Simulation summary

CCSD(T)//ωB97X-D3(BJ) predicts that the SbClI⁺ + Cl + 2e⁻ channel in electron ionization of gaseous SbCl2I (remark: not checked against measurements) has a thermochemical threshold Eth(0 K) of 11.25 eV.

rev-vdW-DF2 on r²SCAN+rVV10 geometries gives Cu adatom on free-standing h-BN monolayer containing a four-atom nanopore (one N and its three nearest neighbours) with one H attached to each of its 6 rim atoms (remark: not checked against measurements) a through-sheet diffusion barrier from where the atom lands of 0.69 eV.

HISS gives a V_O filled by one H in amorphous In-Ga-O, In:Ga = 1:2 (mean over sites) (remark: a learned potential made the glass; not checked against measurements; some of its traps are shallow in r2SCAN, and may ionise in a larger cell) a charge-state transition level (+1/-1) under the CBM of -0.22 eV and an Ec − E(+1/-1), both charge states taken after any downhill hop of -0.30 eV.

a mean-field microkinetic model on rev-vdW-DF2 (worse than guessing on published processes) predicts that an AB-type thermal ALD process for NbSi2 on Si-terminated NbSi2(10-12) (A = Nb(N(CH3)2)5, B = SiH2I2) (doses: 10 Pa for 2 s then 100 Pa for 10 s, with 5 s purges) (remark: this model missed its lab check; growth from the precursor alone may be false; the model has no sink for the precursor's carbon, so any that stays limits growth; some by-products' volatility is assumed; saturation is unsure, as dense layers rebuild the surface; self-limited growth, with solid SiC favoured) has a net per-cycle Nb growth at 400 °C of 0.38 atoms/nm² and a net per-cycle Si growth at 400 °C of 0.76 atoms/nm².

rev-vdW-DF2 predicts that interstitial boron just below the Al/Ni-terminated (110) surface of NiAl (1.4 B atoms/nm², most stable site up to 2.15 Å deep) has a maximum host-atom displacement of 1.18 Å and a strain energy in the host matrix of 1.44 eV.

r²SCAN+rVV10//rev-vdW-DF2 gives atomic N adsorbed on Si-terminated CoSi2(111) precovered with 5.4 SiCl per nm² (1.12 nm² cell) (remark: the same calculation in rev-vdW-DF2 missed its lab check on clean surfaces; the surface itself rearranges) an adsorption energy difference from the bare surface (positive if weaker) of 0.74 eV.

HSE predicts that vanadium on W's site beside O on Se's site in free-standing monolayer 2H-WSe2 (remark: such sites, shapes and spins missed their lab check) has a Bader (QTAIM) charge of the V atom, q = -1 of 1.41 e, a d(O–V) to the nearest neighbour at q = -1 of 2.00 Å and a Bader (QTAIM) charge of the O atom, q = -1 of -1.18 e.

transition-state theory on r²SCAN+rVV10 predicts that the reaction [C5H5N]* + Ru(chd)(CO)3 → [C5H5N]Ru(chd)(CO)2* + CO (Ru(chd)(CO)3 = tricarbonyl(1,3-cyclohexadiene)ruthenium) at a full inhibitor layer of pyridine (bound by pyridine → pyridine*; 2.5 per nm²) on bare Ru(0001) slab (1.57 nm² cell, gas at 10 Pa) (remark: not checked against measurements; with estimated vibrations) has a base-10 logarithm of the per-site net rate in s⁻¹ at 150 °C, assuming no competing reactions of -14.4, a base-10 logarithm of the per-site net rate in s⁻¹ at 250 °C, assuming no competing reactions of -12.4 and a base-10 logarithm of the per-site net rate in s⁻¹ at 350 °C, assuming no competing reactions of -11.0.

scalar-relativistic r²SCAN predicts that a pair of neutral Ar and Ca atoms in vacuum (lowest electronic state found, spin-unrestricted) has an expectation value of the S² operator with the atoms 1.1 Å apart of 2.11, an expectation value of the S² operator with the atoms 1.2 Å apart of 0.00, an expectation value of the S² operator with the atoms 1.3 Å apart of 0.00, an expectation value of the S² operator with the atoms 1.4 Å apart of 0.00, an expectation value of the S² operator with the atoms 1.5 Å apart of 0.00 and an expectation value of the S² operator with the atoms 1.6 Å apart of 0.00.

rev-vdW-DF2 predicts that cyclo-C(CH3)(O)CHCHCHCH adsorbed on Pt(111) (remark: this method missed its lab check) has a formation energy taking CH4(g), H2O(g) and H2(g) as reference states of 5.60 eV.

HSE gives near-interfacial V_O in an amorphous Al2O3/SiO2 bilayer, both layers amorphous (0.5 Å into the amorphous SiO2 from interface 1, at a site bonded to 1 Al + 1 Si) (remark: one site in one model; a metastable level; this method missed its lab check; includes rebonding) an E − EV of amorphous Al2O3 for the vertical +1 → 0 transition of 3.60 eV, a relaxation energy after the vertical transition from charge +1 to 0 of 2.16 eV, an E − EV of amorphous Al2O3 for the vertical 0 → +1 transition of -0.11 eV, a relaxation energy after the vertical transition from charge 0 to +1 of 1.56 eV and a configuration-coordinate difference ΔQ between the +1 and 0 charge states of 4.0 amu^½ Å.

transition-state theory on rev-vdW-DF2//r²SCAN+rVV10 gives the reaction C4H10O3P* + H* → C4H10 + HO3P* at a full inhibitor layer of butylphosphonic acid (bound by BuPO3H2 + OH* → PC4H10O3* + H2O; 3.4 per nm²) on amorphous SiO2 with 4.1 OH per nm² (1.45 nm² cell) (remark: r2SCAN+rVV10 missed its lab check on layers' densities and losses; one patch of a glass that a learned potential made; the slab has a lower form; with estimated vibrations) a log10 of the forward rate constant in s⁻¹ at 250 °C of -17.3.

ωB97M-V//ωB97X-D3(BJ) predicts that the reaction MnCl(CO)3⁺(g) → MnCl(CO)2(g) + CO⁺(g) (remark: not checked against measurements; far from the other functionals) has a dissociation energy D_0 of 8.03 eV.

r²SCAN+rVV10 predicts that a surface O atom (bonded to 3 Mo, and to Ti of the adsorbate; 0.1 Å above the adsorbate-free surface's top heavy atom; one of 2 alike) beside the adsorbed product of the step Ti(NMe2)4 → Ti(NMe2)3* + NMe2* on Mo(110) surface with a 1/2 ML (2×1) oxygen overlayer in threefold sites (coverage 0.89 per nm²) (remark: the product may have lower forms) has a shortest O–Mo bond length of 2.05 Å, a maximum bond distance r_max(O–Mo) of 2.17 Å and an O–Ti bond length to the adsorbate of 2.09 Å.

ωB97M-V//ωB97X-D3(BJ) predicts that PtS⁻(g) → Pt⁻(g) + S(g) (remark: not checked against measurements; includes a large, rough spin-orbit shift) has a dissociation energy D_0 of 4.09 eV.

r²SCAN-D4//PBE0-D3(BJ) predicts that the gas-phase reaction WO2Cl2 + HF → WO2FCl + HCl has a reaction enthalpy at 298 K of -4.8 kJ/mol.

PBE0-D3(BJ)//ωB97X-D3(BJ) predicts that OCH2CF3⁻ formation from gaseous ZrCl3(OCH2CF3) by electron-induced ion-pair dissociation, leaving ZrCl3⁺ (remark: not checked against measurements) has a thermochemical threshold Eth(0 K) of 10.31 eV.

DD-PBE0 gives interstitial H in non-crystalline In-Zn oxide of metal ratio In:Zn = 1:2 (156-atom sample no. 6) (remark: a learned potential made the glass; not checked against measurements) a (+1/-1) CTL below the CBM (minimum-energy site for each charge, hydridic H only at -1) of -0.64 eV and an E_CBM − ε(+1/-1), each charge state in its own ground-state site of -0.59 eV.

RPBE//rev-vdW-DF2 gives the reaction SiCH3* → CH3* + Si* on Co/Si-terminated CoSi(100) precovered with 7.7 O per nm² (1.17 nm² cell) (remark: the layer has a lower arrangement that the search missed; the surface itself rearranges; counts from the reactant's rearranged layer) a transition-state energy relative to that on the clean surface, both referenced to the gas phase of 0.39 eV.

HSE gives a manganese dopant on a hafnium site in m-hafnium oxide (charge 0, spin 3/2, about C1 symmetry, nucleus: Hf with 7 O at 2.04 to 2.22 Å, 3.1 Å from the atom with the most spin) an atomic spin population (Voronoi partitioning) of 0.003 electrons, a Ns↑ − Ns↓ in the atom's PAW sphere of 0.001 electrons and a d contribution to the site's PAW-sphere spin magnetisation of 0.002 electrons.

r²SCAN+rVV10 predicts that wurtzite Al0.67Sc0.33N with Be on 6.25% of the cation sites and compensating vacancies on 2.08% of the N sites (stress-free, one quasi-random Al29Sc16Be3N47 cell) has a mean atomic charge of Al from Bader analysis of 2.49 e, a mean atomic charge of Sc from Bader analysis of 1.88 e, a mean atomic charge of Be from Bader analysis of 1.72 e and a mean atomic charge of N from Bader analysis of -2.29 e.

RPBE ΔSCF on r²SCAN+rVV10 geometries gives an Al atom (bonded to 6 O) of gaseous tris(acetylacetonato)aluminium (Al(acac)3) (isolated molecule) (remark: its lab check passed, but lacked some of these elements) a shift in Al 2p3/2 core ionisation energy relative to aluminum attached to 3 Cl in AlCl3 gas of -3.31 eV.

PBEsol on r²SCAN geometries predicts that a neutral Ti vacancy in Ti5Si3 (P63/mcm) (remark: not checked against measurements) has a formation energy with μ_Ti = E_bulk(Ti) of 3.00 eV.

harmonic transition-state theory on rev-vdW-DF2 gives the reaction cyclo[C(CHC)CHCHCHCH]* → CHCHC(CHC)CHCH* on Co(0001) (remark: this method missed its lab check on barriers) a 200 °C forward rate constant, log10(k/s⁻¹) of 4.4, a 300 °C forward rate constant, log10(k/s⁻¹) of 5.8, a 400 °C forward rate constant, log10(k/s⁻¹) of 6.9 and a log₁₀ of the backward rate constant kb (s⁻¹) at 300 °C of 8.2.

PBE0-D3(BJ) gives gaseous Co(tmeda)Cl2 (tmeda: tetramethylethylenediamine) a dipole moment μ of 8.49 D, a HOMO level of -6.47 eV, a calculated ε_LUMO − ε_HOMO of 5.11 eV, a zero-point energy of 602.7 kJ/mol and an absolute entropy at 298 K and standard pressure of 511 J/(mol K).

r²SCAN+rVV10 predicts that the reaction N-H* + SiMe3(NMe2) → N-SiMe3* + HNMe2 (SiMe3(NMe2) = (dimethylamino)trimethylsilane) on amorphous Si2N2O with 1.7 NH2, 3.4 OH and 3.4 NH per nm² (1.18 nm² cell) (remark: not checked against measurements; its edge-sharing tetrahedra may be unusually reactive; one patch of a glass that a learned potential made; the slab has a lower form) has a ΔEr for forming the adsorbed products from the non-interacting reactants of -0.78 eV, a net reaction energy with reactants and products at infinite separation of -0.44 eV and an E_des of the gaseous product of 0.34 eV.

PBE0-D3(BJ) predicts that gaseous [GaH2(OiPr)]2 has an electric dipole moment of 0.01 D, an energy of the highest occupied molecular orbital of -7.48 eV, a calculated energy difference between the LUMO and the HOMO of 7.22 eV, a ZPE of 594.9 kJ/mol, a S°_298 of 506 J/(mol K) and a calculated harmonic wavenumber of the strongest IR absorption band of 1988 1/cm.

r²SCAN+rVV10 predicts that the reaction Mg(hfac)* + Hhfac(g) → Mg(hfac)2* + H* (on O) at a top Mg atom (originally bonded to 5 O) on clean (100) surface of MgO (1.41 nm² cell) (remark: not checked against measurements; a state may be metastable; crowded by its periodic images) has a ΔE_uptake of the ligand of -1.35 eV.

RPBE on rescaled r²SCAN geometries predicts that a free-standing (0001) slab, 1.75 nm thick, of molybdenum phosphide (P-6m2) (11 atomic layers, both faces Mo-terminated, with 5.5 O atoms/nm² adsorbed in an ordered layer on the top face) (remark: not checked against measurements) has a [E(slab + n O) − E(slab) − (n/2) E(O2)]/n without ZPE of -3.80 eV.

r²SCAN gives a near-interface Ga dangling bond with three N back-bonds at Si3N4 on both polar faces of Al0.25Ga0.75N (0.6 Å into the Al0.25Ga0.75N from interface 1, the metal face, (0001), of Al0.25Ga0.75N against Si3N4, Fermi level at the VBM of Al0.25Ga0.75N, against H2 molecules) (remark: one site in one model; the defect moves or rebonds away from this site; not checked against measurements) a formation energy of the charge state -1 defect from the hydrogen-passivated site of 3.04 eV.

HSE predicts that Zn on In's site in InGaZnO4 (P2/m) (Ga and Zn ordered in rows, charge +1, spin 1, on the In site with 6 O at a mean 2.19 Å, about Cs symmetry, nucleus: Zn with 4 O at 1.95 to 2.06 Å, 2.06 Å from the atom with the most spin, mean of 2 alike) has a CQ(⁶⁷Zn) of 19.3 MHz, an EFG asymmetry parameter η of 0.18, an atomic spin population (Voronoi partitioning) of 0.027 electrons, a Ns↑ − Ns↓ in the atom's PAW sphere of -0.009 electrons and a d contribution to the site's PAW-sphere spin magnetisation of 0.038 electrons.

GGA-PBEsol predicts that Al_6 supported on non-terminated Ge(100) with a p(2×2) buckled-dimer structure (lowest form found, unreacted with the surface) (remark: the same calculation in r2SCAN+rVV10 missed its lab check; may include a change of the surface itself; a larger cell may hold a lower, longer shape; the flat form isn't level) has a per-atom dissociation energy of the supported cluster into isolated adatoms of 0.46 eV, an excess energy per atom relative to the bulk metal of 0.35 eV, a binding energy per atom relative to free atoms (positive = bound) of 3.46 eV, a binding energy relative to separate adsorbed clusters of 4 and 2 atoms (positive if bound) of -0.49 eV and a binding energy relative to separate adsorbed clusters of 3 and 3 atoms (positive if bound) of -0.53 eV.